Computed values

Within OFR2, Mg3Pd2Ag3 (P-62m) is found to have a mean density of states in a window of roughly ±0.2 eV centred on E_F of 0.338 states/eV per atom.
Sc3AlO (Pmmm) (in the Sc3InO lattice) was studied in HISS, where its mean density of states in a window of roughly ±0.2 eV centred on E_F equals 0.406 states/eV per atom.
Within LAK, TiOsGa2 (F-43m) is found to have a mean density of states in a window of roughly ±0.2 eV centred on E_F of 0.110 states/eV per atom.
SrPb2Bi (P4/mmm) (+0.8% biaxial strain in the (110) plane) was studied in sX-LDA (remark: doubtful), where its mean density of states in a window of roughly ±0.2 eV centred on E_F equals 0.515 states/eV per atom.
Within vdW-DF-cx, TiSn2Se6 (C2/m) is found to have a mean density of states in a window of roughly ±0.2 eV centred on E_F of 0.332 states/eV per atom.
Within MN12-SX, Si7C (Amm2) (biaxial ε_∥ = -3%, (010) plane) is found to have a mean density of states in a window of roughly ±0.2 eV centred on E_F of 0.065 states/eV per atom.
TiTaPd2Si2 (Amm2) (in the TiTaNi2Si2 lattice) was studied in DFT-r2SCAN, where its mean density of states in a window of roughly ±0.2 eV centred on E_F equals 0.548 states/eV per atom.
Within DFT-r2SCAN, ZrCu4ZnAl2 (P4/mmm) is found to have a mean density of states in a window of roughly ±0.2 eV centred on E_F of 0.312 states/eV per atom.
Within SCAN, MgRuIn (Pmmm) is found to have a mean density of states in a window of roughly ±0.2 eV centred on E_F of 0.645 states/eV per atom and an average band velocity magnitude at E_F of 4.410 10⁵ m/s.
PdB (P-3m1) was studied in MS0, where its mean density of states in a window of roughly ±0.2 eV centred on E_F equals 0.094 states/eV per atom.
Al4ZnGa (P4/mmm) was studied in TM (remark: doubtful), where its mean density of states in a window of roughly ±0.2 eV centred on E_F equals 0.367 states/eV per atom.
Within DFT-HSE06, Cu3Mn (R-3m) (remark: not the ground state) is found to have a mean density of states in a window of roughly ±0.2 eV centred on E_F of 0.298 states/eV per atom, a spin polarization near the Fermi level of -26.32 % and a maximum local spin moment of 4.320 μ_B.
Ti3Zn2Ga (P4/mmm) (+1.5% biaxial strain in the (001) plane) was studied in WC+SOC, where its mean density of states in a window of roughly ±0.2 eV centred on E_F equals 0.978 states/eV per atom.
La2Pt2SbP (P3m1) was studied in revTPSS, where its mean density of states in a window of roughly ±0.2 eV centred on E_F equals 0.439 states/eV per atom.
Hf2CN (Pnnm) was studied in LDA (VWN), where its mean density of states in a window of roughly ±0.2 eV centred on E_F equals 0.324 states/eV per atom.
Within WC, Mn2GaGe (I4mm) (remark: doubtful: the result may owe much to the strain of another method's geometry) is found to have a mean density of states in a window of roughly ±0.2 eV centred on E_F of 0.926 states/eV per atom, an average band velocity magnitude at E_F of 2.512 10⁵ m/s, a spin polarization near the Fermi level of -21.03 % and a maximum local spin moment of 2.805 μ_B.
VAu7 (Fm-3m) (in the VRh7 lattice) was studied in DFT-PBEsol, where its mean density of states in a window of roughly ±0.2 eV centred on E_F equals 0.589 states/eV per atom, its spin polarization near the Fermi level equals 35.78 % and its maximum local spin moment equals 2.438 μ_B.
Within DFT (LDA), kotulskite (PdTe) (P63/mmc) (-2.4% biaxial strain in the (10-10) plane) is found to have a mean density of states in a window of roughly ±0.2 eV centred on E_F of 0.496 states/eV per atom, an average band velocity magnitude at E_F of 5.910 10⁵ m/s, a strain energy E_s of 10.20 meV per atom and a half-trace of the in-plane stress tensor (compression negative) of -3.401 GPa.
L21 CrCo2In was studied in r2SCAN+rVV10, where its mean density of states in a window of roughly ±0.2 eV centred on E_F equals 0.890 states/eV per atom, its average band velocity magnitude at E_F equals 2.026 10⁵ m/s, its spin polarization near the Fermi level equals 24.68 % and its maximum local spin moment equals 2.118 μ_B.
CoMn3B2 (Fmm2) (in the PdMn3B2 lattice) was studied in optB86b-vdW, where its mean density of states in a window of roughly ±0.2 eV centred on E_F equals 0.920 states/eV per atom, its spin polarization near the Fermi level equals -4.90 % and its maximum local spin moment equals 2.602 μ_B.
Within WC, ε-TiO is found to have a mean density of states in a window of roughly ±0.2 eV centred on E_F of 0.166 states/eV per atom.
L12 VPd3 was studied in r2SCAN+SOC (remark: not the ground state), where its mean density of states in a window of roughly ±0.2 eV centred on E_F equals 1.212 states/eV per atom, its maximum local spin moment equals 1.648 μ_B and its maximum absolute site-resolved orbital moment m_orb equals 0.023 μ_B.
Al (P6/mmm) was studied in r2SCAN+SOC, where its mean density of states in a window of roughly ±0.2 eV centred on E_F equals 0.385 states/eV per atom.
SrNiAuCd (R3m) (biaxial ε_∥ = +3%, (11-20) plane) was studied in r2SCAN+SOC, where its mean density of states in a window of roughly ±0.2 eV centred on E_F equals 0.448 states/eV per atom and its average band velocity magnitude at E_F equals 5.302 10⁵ m/s.
Ag2Zr2Zn (I4/mmm) was studied in DFT-HSE06, where its mean density of states in a window of roughly ±0.2 eV centred on E_F equals 0.622 states/eV per atom.
Within DFT-r2SCAN, IrSi2 (I4/mcm) is found to have a mean density of states in a window of roughly ±0.2 eV centred on E_F of 0.271 states/eV per atom.
Within DFT-HSE06, Au2SnSb (R-3m) (biaxial ε_∥ = +1.5%, (11-20) plane) is found to have a mean density of states in a window of roughly ±0.2 eV centred on E_F of 0.384 states/eV per atom and an average band velocity magnitude at E_F of 11.07 10⁵ m/s.
Within DFT-HSE06, Y2ScGa6 (P6/mmm) is found to have a mean density of states in a window of roughly ±0.2 eV centred on E_F of 0.353 states/eV per atom, a G_H of 61.73 GPa, a Young's modulus (Voigt–Reuss–Hill average) of 147.5 GPa, an elastic tensor component C11 of 199.6 GPa, an elastic tensor component C12 of 58.54 GPa and an elastic tensor component C13 of 31.00 GPa.
PdNiGe (P4/nmm) (uniaxially strained by +0.5% along [110]) was studied in DFT-HSE06, where its mean density of states in a window of roughly ±0.2 eV centred on E_F equals 0.132 states/eV per atom, its strain energy E_s equals 0.224 meV per atom and its σ_uniaxial (tensile > 0) equals 1.093 GPa.
CsAuAlF6 (C2) was studied in DFT-HSE06, where its mean density of states in a window of roughly ±0.2 eV centred on E_F equals 0.568 states/eV per atom.
Within DFT-HSE06, Pd8SnGe (C2/m) is found to have a mean density of states in a window of roughly ±0.2 eV centred on E_F of 0.297 states/eV per atom.
Within r2SCAN+D3(BJ), δ-AuSn (P63/mmc) is found to have a mean density of states in a window of roughly ±0.2 eV centred on E_F of 0.317 states/eV per atom and an average band velocity magnitude at E_F of 12.07 10⁵ m/s.